Simulation summary

At the r2SCAN+rVV10 level, RbCuCrF6 (C2) shows a calculated density of 4.13 g/cc, a formation energy ΔEcp relative to the most competing phases of 15 meV/atom and an E_coh per atom of 4.30 eV/atom.
At the r²SCAN level, MgBe5P4 (P2/m) shows a calculated density of 2.33 g/cc and an E_coh per atom of 3.87 eV/atom.